Simulation summary

* 4H-SiC (P63mc), substitutional hafnium impurity at the carbon site (HfC), 4H phase, 1×10²⁰ cm⁻³ of off-center Hf_C(h) in the +2 charge state, akin to a vacancy-interstitial complex, without electron-phonon scattering, orientationally averaged: HSE06 (partly with r2SCAN force constants) + T-matrix and Boltzmann transport (remark: the same calculation in r2SCAN missed its lab check on dopants that give free carriers; the defect's scattering is probably a little low; from a small supercell, whose images affect the defect strongly) reduction in lattice thermal conductivity at 300 K 79 %, Δ(1/κ) at 300 K 8.2 m K/kW